Simulation summary

compound, space group, theory, result
SnGe2O6, P42/mnm, G0W0@r2SCAN, "calculated band gap by G0W0, as the ionisation rates use it 3.89 eV; holes' onset of fast impact ionisation by G0W0 9.0 eV; lifetime of electrons 15 eV above the conduction bottom by G0W0 7.20 fs"
YAlCO, R-3m, G0W0@r2SCAN, "calculated band gap by G0W0, as the ionisation rates use it 1.48 eV; lifetime of electrons 15 eV above the conduction bottom by G0W0 0.71 fs"